1. complex of MoH(O)Cl₃ with AlH₂Cl formed when MoOCl₄ and AlH₃ exchange ligands in the gas phase, in the singlet electronic state: ωB97M-V//ωB97X-D3(BJ) (ωB97X-V for some structures) (remark: not checked against measurements) 298 K enthalpy referenced to the isolated reactants -222.4 kJ/mol